DFT results

ZrNb3Ti4Ge4 (Amm2) by OFR2 (remark: doubtful: it includes the strain energy of another functional's geometry) → enthalpy of mixing ΔH_mix from the I4/mmm end members NbTiGe and ZrTiGe -2.618 meV atom⁻¹